Calculated properties

Crystal; Space group; Functional; Remark; Bulk modulus [GPa]
Cr1 Mo5 N8 W2; P3m1; DFT (PBEsol); -; 384
P2 Ru2 Sc1; I4/mmm; PET-OMat-S (machine-learned potential); -; 184
Ca3 Mg1 O12 Ti4; Pm; rigid-ion Morse (force field); -; 182
CdZn4S2Se3; Imm2; Stillinger-Weber (force field); -; 72
Co1 Ni4 Pd4; I4/mmm; PET-OMat-S (machine-learned potential); -; 172
Ga3AlPSb3; P3m1; DFT (PBEsol); -; 58
Sc4Mn4PbSi3; I4mm; MACE-MPA-0 (machine-learned potential); -; 85
Al2 As1 Ga4 N2 P3; P1; PET-OMat-S+D3(BJ) (machine-learned potential); -; 98
nickel monoboride; Pnma; DFT (PBEsol); -; 282
HfPdGa2; Pnma; PET-MAD-S 1.6 (machine-learned potential); -; 133
Ag4 Al2 Cu1 Ni1 Te8; C2; PET-OMat-S (machine-learned potential); -; 45
Al2 C3 N3 Ti8; P3̄m1; DFT (PBEsol); -; 195
Fe2Ir; Cmcm; DFT (PBEsol); "not the ground state; doubtful"; 212
Ag2 Ba1 Mg6; P4/mmm; PET-OMat-S (machine-learned potential); -; 33
Ca2 O4 V1; Pbam; PET-OMat-S (machine-learned potential); -; 128
Bi5 S7 Sb1 Te2; Cm; MACE-MPA-0+D3(BJ) (machine-learned potential); -; 32